Calculated properties

Q: What does r2SCAN+rVV10 give for TlHgIBr2 in P21/m?
A: The ΔE_hull is 35 meV per atom, the cohesive energy per atom is 2.13 eV/atom, the theoretical density is 6.49 g/cm3 and the spin-orbit-corrected formation energy per atom is -0.586 eV/atom.

Task: estimate the DFT (r2SCAN) result for V4CrSi3 in I4/mcm.
Answer: product of resistivity and electron mean free path along the least favourable axis 30.7 ×10⁻¹⁶ Ω m²

Task: estimate the hybrid DFT (HSE06) result for triclinic C₁₅H₁₅NO₄S in P1̄.
Answer: computed minimum direct band gap 3.94 eV and computed band gap in the presence of spin-orbit coupling 3.94 eV

Q: What does DFT (r2SCAN) give for orthorhombic ScPd₅Pt₆ in Immm?
A: The main component Vzz of the EFG tensor at Sc is -0.84 ×10²¹ V/m², the ηQ(Sc) is 0.72, the size of the Sc NMR quadrupolar coupling CQ is 4.45 MHz and the highest nuclear quadrupole resonance frequency of scandium is 0.901 MHz.

Task: estimate the r2SCAN+U result for monoclinic K₃UCl₆ in P2₁/c.
Answer: CBM effective mass 43.00 m_e

Q: What does DFT (r2SCAN) give for CaMg2Cu2Sn2 in R-3m?
A: The formation enthalpy is -0.31 eV/atom.

Q: What does DFT (r2SCAN) give for tetragonal CaRh₂Sn in P4/mmm?
A: The interband contribution to ε2 at 3 eV is 8.2 and the interband contribution to ε2 at 5 eV is 9.3.

Task: estimate the r2SCAN+rVV10 result for U3Bi4 in I-43d.
Answer: formation enthalpy -0.30 eV/atom
As measured, it has a formation enthalpy of -267 kJ/mol (298 K).

Task: estimate the DFT (r2SCAN) result for Rb2Au3 in Immm.
Answer: shortest Au–Au bond length 2.73 Å and first-neighbor distance r(Rb–Au) 3.46 Å

Q: What does DFT (r2SCAN) give for tetragonal Rb₂RhCl₂F₄ in I4/mmm?
A: The ΔE_hull is 18 meV per atom, the cohesive energy per atom is 3.56 eV/atom and the theoretical density is 3.74 g/cm3.

Task: estimate the r2SCAN+rVV10 result for orthorhombic SrGdAgTe₃ in Cmcm.
Answer: first-neighbor distance r(Ag–Te) 2.78 Å, first-neighbor distance r(Gd–Te) 3.12 Å and first-neighbor distance r(Sr–Te) 3.33 Å

Task: estimate the DFT (r2SCAN) result for tetragonal V₃P₂ in P4/m.
Answer: 16 component of the elastic stiffness tensor in Voigt notation 15.6 GPa

Task: estimate the hybrid DFT (HSE06) result for tetragonal Na₂SrGdF₈ in I4̄m2.
Answer: computed band-gap energy 0.00 eV

Task: estimate the DFT (r2SCAN) result for Rh3Ga4 in R-3m.
Answer: ωp 5.27 eV, root-mean-square Fermi velocity 5.90 ×10⁵ m/s, ρ0 × λ 11.3 ×10⁻¹⁶ Ω m², ħω_p,min 4.11 eV, largest principal plasma frequency 5.76 eV and ρ0λ along the best axis 9.06 ×10⁻¹⁶ Ω m²

Task: estimate the DFT (r2SCAN) result for La2TiN3H in Immm.
Answer: conduction-band effective mass along b 0.13 m_e, effective electron mass in the a direction 0.75 m_e and electron effective mass along the c axis 6.1 m_e

Q: What does r2SCAN+rVV10 give for monoclinic Tl₂TbDySe₄ in P2/m?
A: The effective hole mass along the ab-plane normal is 0.16 m_e, the mh* along b is 0.44 m_e and the hole effective mass along the a axis is 0.44 m_e.

Task: estimate the DFT (r2SCAN) result for ScHfCoNi in F-43m.
Answer: magnitude of the spin contribution to the cobalt magnetic moment in the presence of SOC 1.41 Bohr magnetons and magnitude of the spin contribution to the nickel magnetic moment in the presence of SOC 0.53 Bohr magnetons

Task: estimate the DFT (r2SCAN) result for Sr2PdMoO6 in C2/m.
Answer: Pugh's ratio B/G 3.16, compressional wave velocity 5.56 km/s, speed of sound (transverse waves) 2.63 km/s, mean acoustic wave velocity 2.95 km/s, Debye temperature (ΘD) 369 K and lower limit of lattice thermal conductivity 1.1 W/mK

Q: What does r2SCAN+rVV10 give for monoclinic (C₆H₈N₄)Cl₂ in C2/m?
A: The main component Vzz of the EFG tensor at N is -3.52 ×10²¹ V/m², the ηQ(N) is 0.99, the size of the N NMR quadrupolar coupling CQ is 1.74 MHz, the highest nuclear quadrupole resonance frequency of nitrogen is 1.73 MHz, the main component Vzz of the EFG tensor at Cl is -3.54 ×10²¹ V/m² and the ηQ(Cl) is 0.52.

Q: What does DFT (r2SCAN) give for CrB-type SrGe in Cmcm?
A: The G-modulus is 30.9 GPa, the modulus of elasticity is 74.5 GPa, the Poisson ratio (ν) is 0.21, the theoretical density is 4.62 g/cm3, the bulk modulus is 42.0 GPa and the universal elastic anisotropy index is 0.20.

Task: estimate the hybrid DFT (HSE06) result for trigonal SrAgScF₆ in P3̄1c.
Answer: computed band-gap energy 5.25 eV

Q: What does r2SCAN+rVV10 give for FrCuCl6 in P-1?
A: The shortest Cl–Cl bond length is 2.07 Å, the first-neighbor distance r(Cu–Cl) is 2.16 Å and the first-neighbor distance r(Fr–Cl) is 3.52 Å.

Q: What does r2SCAN+rVV10 shifted to the HSE06 gap give for monoclinic C₁₂H₁₅NO₅S in P2₁?
A: The n(589 nm) at 28° from c is 1.58, the index of refraction for b-polarized light (589 nm) is 1.73 and the refractive index for 589 nm light polarised at an angle of 40° to the a-axis is 1.77.

Q: What does r2SCAN+rVV10 give for rhombohedral Y₈CuAs₃Te₄ in R3̄m?
A: The average Bader volume of Y is 16.5 Å³, the average Bader volume of Cu is 31.7 Å³, the average Bader volume of As is 34.0 Å³ and the average Bader volume of Te is 39.9 Å³.

Task: estimate the DFT (r2SCAN) result for triclinic AgNp₄O₁₂ in P1̄.
Answer: CBM effective mass 2.90 m_e

Q: What does r2SCAN+U give for tetragonal CrVMoO₆ in P4₂nm?
A: The onset of opposite-spin states below the top of the valence band is 0.84 eV and the fully spin-polarised energy range at the bottom of the conduction band is 1.15 eV.

Task: estimate the r2SCAN+rVV10 result for tetragonal CuZn₂SnSe₄ in I4̄2m.
Answer: reflectance trough wavelength 590 nm and reflectance at the dip 20 %

Task: estimate the DFT (r2SCAN) result for Nb₆Fe₇ mu phase.
Answer: product of resistivity and electron mean free path along the least favourable axis 43.7 ×10⁻¹⁶ Ω m²

Q: What does DFT (r2SCAN) give for rhombohedral BaPd₂AgIn₄ in R3̄m?
A: The ωp is 5.06 eV, the root-mean-square Fermi velocity is 7.52 ×10⁵ m/s, the ρ0 × λ is 15.3 ×10⁻¹⁶ Ω m², the ħω_p,min is 2.80 eV, the largest principal plasma frequency is 5.87 eV and the ρ0λ along the best axis is 11.8 ×10⁻¹⁶ Ω m².

Task: estimate the r2SCAN shifted to the HSE06 gap with spin–orbit coupling result for Tl3PbBr5 in P212121.
Answer: lowest photon energy with direct absorption coefficient α_dir ≥ 1 μm⁻¹ 3.13 eV, computed optical absorption onset relative to Eg 0.03 eV, lowest photon energy with direct absorption coefficient α_dir ≥ 10 μm⁻¹ 3.31 eV, optical absorption coefficient for vertical transitions at a wavelength of 589 nm 0.00 per μm and photovoltaic efficiency limit of a 0.5 μm film from direct optical transitions 3.2 %

Task: estimate the DFT (r2SCAN) result for RuH in Fm-3m (remark: metallic, and in good metals electrons carry most of the heat).
Answer: Pugh's ratio B/G 1.67, compressional wave velocity 7.03 km/s, speed of sound (transverse waves) 4.06 km/s, mean acoustic wave velocity 4.50 km/s, Debye temperature (ΘD) 676 K and lower limit of lattice thermal conductivity 2.1 W/mK

Q: What does DFT (r2SCAN) give for orthorhombic HfZrSi₂ in Pmn2₁?
A: The interband contribution to ε2 at 3 eV is 15 and the interband contribution to ε2 at 5 eV is 12.